Calculated properties

spinel MgV2O4 in Fd-3m, -1.6% uniaxial strain along [001] by SevenNet-0 (machine-learned potential) (remark: not the ground state) -> energy relative to the unstrained cell -0.010 meV/atom, uniaxial stress, positive in tension -0.127 GPa
SrZn3Ga in I4mm by HSE12 -> density of states within about 0.2 eV of the Fermi level 0.362 states/eV per atom
ZnO in P6_3mc by PBEsol (remark: without LO-TO splitting) -> highest zone-center phonon 540 cm⁻¹
AlGe2Sb in I-42d, +1.6% biaxial strain in the (001) plane by HISS -> computed smallest direct gap 0.936 eV, energy relative to the unstrained cell 4.631 meV/atom, mean in-plane stress, positive in tension 1.746 GPa